First-principles data

Task: estimate the r2SCAN result for hexagonal OZn (No. 186) (hexagonal wurtzite, hydrostatic pressure held at 4 GPa).
Answer: unit-cell edge length a 3.213 Å and unit cell dimension c 5.172 Å

Task: estimate the r2SCAN ΔSCF on r2SCAN+rVV10 geometries result for a C atom (in a molecule with no bond to the surface; bonded to H and 2 C; one of 4 alike) of intact adsorbed benzotriazole on Ru(0001)-(1×1)-H with H in all fcc hollows (adsorbed at an areal density of 0.99/nm²) (remark: not checked against measurements; a charge-transfer final state, so the main line may lie higher).
Answer: core-level C 1s binding-energy shift (relative to C bonded to H and 2 C in gaseous benzotriazole, a mean over 4 such atoms, after adding the adsorbate-free surface's work function) -1.39 eV and final-state (screening) part of the C 1s shift (relative to C bonded to H and 2 C in gaseous benzotriazole, a mean over 4 such atoms, after adding the adsorbate-free surface's work function) -1.76 eV

Q: What does PBEsol ΔSCF on r2SCAN geometries give for a pair made of As on the Si site and a Si vacancy in 4H-CSi (No. 186) (4H polytype, charge -3, on the Si site with 4 C at 1.88 to 1.89 Å and the Si site with 4 C at 1.89 to 1.90 Å, atom: As with 4 C at 1.82 to 1.96 Å, part of the defect) (remark: such values missed their lab check)?
A: The As 3d core-level binding energy shift relative to substitutional As on the Si site in charge state +1 is -1.91 eV.

Task: estimate the RPBE on r2SCAN geometries result for Al on the Ta site in hexagonal NTa (No. 189) (most stable of the symmetry-inequivalent sites, chemical-potential limits from the pure elements or the onset of spontaneous vacancies, other compounds neglected) (remark: not checked against measurements; may not be converged with the cell's size).
Answer: solution energy of Al under Ta-rich conditions, relative to bulk Al 1.30 eV and solution energy of Al under N-rich conditions, relative to bulk Al -0.67 eV

Task: estimate the ωB97X-D3(BJ) result for gaseous MgCl(NiPr2) (name: chloro(diisopropylamido)magnesium).
Answer: charge on the Mg atom from Hirshfeld population analysis (HPA) 0.60 e, charge on the Cl atom from Hirshfeld population analysis (HPA) -0.38 e and net Hirshfeld charge on the diisopropylamido (NiPr₂) ligand -0.22 e

Q: What does r2SCAN give for an O atom (bonded to 5 Zn at 1.96 to 2.21 Å) in amorphous In-Zn oxide (In:Zn = 1:3) (defect-free, quenched sample 5) (remark: such values missed their lab check; a learned potential made the glass)?
A: The ¹⁷O C_Q is 2.04 MHz and the η (EFG) is 0.42.

Task: estimate the DD-PBE0 on HSE06 geometries result for Au on Si's site next to Sb on Si's site in diamond cubic Si (Fd-3m) (charge +1, spin 1/2, about Cs symmetry, nucleus: Si with 4 Si at 2.35 to 2.37 Å, 6.07 Å from the atom with the most spin, mean of 2 alike) (remark: the ground state is unsure; the isotropic part lacks core polarization).
Answer: ²⁹Si isotropic hyperfine coupling constant -14.0 MHz and A_dip(²⁹Si) (A∥ = A_iso + 2A_dip) -4.38 MHz

Q: What does r2SCAN+rVV10 give for the etch step *RuF3 + *F → RuF4(g) (the Ru is an adatom, and takes F from the terrace) on RuAl(110) with 4.0 F per nm² on its terrace (1.00 nm² cell) (remark: not checked against measurements; r2SCAN+rVV10's magnetism here may be an artefact; the open-shell product is less sure)?
A: The ΔE_rxn including desorption of the products is 5.73 eV and the E_des of the gaseous product is 4.69 eV.